Na2LaNdSe4 (No. 10); HSE06 hybrid DFT (remark: 4f levels left out); calculated band gap 2.64 eV
TlIn4I5 (R-3m); HSE06 hybrid DFT; calculated band gap 1.68 eV
Ba2CdO2I2 (No. 12); r2SCAN+rVV10; calculated band gap 3.83 eV
K2LiTl3Cl6 (No. 12); HSE06 hybrid DFT; calculated band gap 4.23 eV